Simulation summary

* Na2ZnO2 (space group Ibam): GGA-PBE (remark: doubtful) directionally averaged hole effective mass (harmonic mean) 1.371 m_e
* ZnPbS2 (space group P4/mmm): PET-OMat-S (machine-learned potential) shear modulus (VRH average) 28.77 GPa, Young's modulus E in the Hill approximation 73.11 GPa, stiffness matrix element C11 89.96 GPa, stiffness matrix element C12 47.11 GPa, stiffness matrix element C13 22.55 GPa, stiffness matrix element C33 114.2 GPa
* Ag1 F6 K2 Tl1 (space group Fm-3m, No. 225): SCAN calculated smallest direct gap 0.428 eV
* Co1 Ge4 Ni2 Ru1 (space group Pm, No. 6), under biaxial strain of +3% in the (001) plane, other dimensions fixed: MACE-MPA-0 (machine-learned potential) elastic strain energy 22.34 meV atom⁻¹, average in-plane stress (tensile positive) 7.808 GPa
* La2 O6 Ti1 Zn1 (space group Fm-3m, No. 225): SevenNet-l3i5 (machine-learned potential) (remark: without LO-TO splitting) highest Γ-point phonon frequency 791 cm⁻¹
* AgZn (space group R-3m): PBE+D3(BJ) (remark: doubtful) avg. Fermi velocity v_F 11.78 10⁵ m/s
* rock-salt AgCl (space group Fm-3m, No. 225), under biaxial strain of +0.5% in the (001) plane: GGA-PBEsol directionally averaged hole effective mass (harmonic mean) 0.599 m_e
* Ag1 Hg1 Mg1 Sn1 (space group F-43m, No. 216): GGA-PBEsol ΔH_f -0.04 eV atom⁻¹
* O9 Pb3 Ti2 Zr1 (space group P4mm, No. 99), [110] axis strained uniaxially by +3%: GGA-PBE calculated E_gap 1.81 eV
* Ga4P3Sb (space group Amm2), +1.5% uniaxial strain along [100], other dimensions held: RPBE calculated E_gap 0.00 eV
* Ta3Nb3Br16 (space group Cm), +1% biaxial strain in the (001) plane, other dimensions held: PBE+D3(BJ) average nearest-neighbor distance 2.622 Å, d_min(Nb–first shell) 2.569 Å, maximum first-shell bond length around niobium 2.869 Å
* Al1 As6 Ga5 (space group P3m1, No. 156): WC calculated E_gap 0.54 eV
* Ba2ZrTiO6 (space group Amm2), +2.25% shear strain between [010] and [100]: DFT-LDA elastic strain energy 2.173 meV atom⁻¹, shear stress 2.278 GPa
* Ga2 N1 P1 (space group P3m1, No. 156), 10 GPa: SevenNet-l3i5 (machine-learned potential) average volume per atom 14.5 Å³ per atom
* Pt1 Se4 Zr1 (space group P-3m1, No. 164), [11-20] axis strained uniaxially by -1%: PBE+D3(BJ) a 3.728 Å, lattice constant c 11.11 Å, density ρ 7.528 g/cc, average nearest-neighbor distance 2.597 Å, d_min(Pt–first shell) 2.510 Å, maximum first-shell bond length around platinum 2.516 Å
* CoCu (space group Pmmn): GGA-PBEsol wavenumber of the lowest-lying optical phonon at the Brillouin zone centre (negative if imaginary) 137.2 cm⁻¹
* Fe2 Mo1 (space group P6_3/mmc, No. 194): GGA-PBEsol (remark: doubtful) magnetic moment 0.39 μB/atom
* Ge2 Ni3 Pt1 Si2 (space group Pm, No. 6), [001] axis strained uniaxially by +1%: GGA-PBEsol mean density of states in a window of roughly ±0.2 eV centred on E_F 0.309 states/eV per atom, elastic strain energy 0.509 meV atom⁻¹, uniaxial tensile stress (negative in compression) 1.288 GPa
* Al1 O3 Sc1 (space group R3c, No. 161), [0001] axis strained uniaxially by -1.2%: RPBE elastic strain energy 0.983 meV atom⁻¹, uniaxial tensile stress (negative in compression) -2.569 GPa
* Ba1 O1 (space group P4/nmm, No. 129): DFT-LDA average volume per atom 19.2 Å³ per atom
* Zr10Al3Sn3 (space group P-62m): GGA-PBEsol mean density of states in a window of roughly ±0.4 eV centred on E_F 0.723 states/eV per atom
* Nb1 O4 Zr1 (space group P-4m2, No. 115), under biaxial strain of -1.5% in the (001) plane: revTPSS calculated E_gap 0.00 eV
* Fe2 O1 Se1 (space group Cmmm, No. 65), under biaxial strain of +2% in the (001) plane, other dimensions fixed: optB86b-vdW+U magnetic moment 0.00 μB/atom
* orthorhombic La2Ti2O7 (space group Cmc2_1, No. 36), sheared by +3.6% between the [010] and [100] axes: r2SCAN+SOC (remark: doubtful) directionally averaged hole effective mass (harmonic mean) 4.149 m_e